Co3AgCu2 in P3m1, (11-20) surface, 7.7 Å film; PBEsol; N(E) within ~0.2 eV of EF: 0.853 states/eV per atom; spin polarization near the Fermi level: -56.09 %; largest local magnetic moment (spin contribution): 1.878 μB
CoO₃Pd in R3̄, neutral vacancy on the oxygen sublattice, 40 atoms per supercell; SCAN+rVV10; N(E) within ~0.4 eV of EF: 0.622 states/eV per atom
Al₃CuGa₂Y₃ in P6̄2m, (101̄0) slab, 17.9-Å-thick slab; vdW-DF2; N(E) within ~0.2 eV of EF: 0.433 states/eV per atom
Ni₂O₄Si in Fd3̄m, boron substituting for nickel, 1/8 substitution; r2SCAN+rVV10 (remark: doubtful: it includes the strain energy of another functional's geometry); substitutional energy: 1.34 eV
Al₅Ni₂RuTi₂ in P4/mmm; PBEsol; cell volume per atom: 13.7 Å^3/atom
MgSc2Ir in Fm-3m; HSE12s; N(E) within ~0.4 eV of EF: 0.586 states/eV per atom
Al₄Co₈NbTi₃ in Pm3̄m; rSCAN; N(E) within ~0.4 eV of EF: 0.345 states/eV per atom; spin polarization near the Fermi level: 92.01 %; largest local magnetic moment (spin contribution): 0.892 μB
4Hb-S₂Ta; HSE03; N(E) within ~0.4 eV of EF: 0.457 states/eV per atom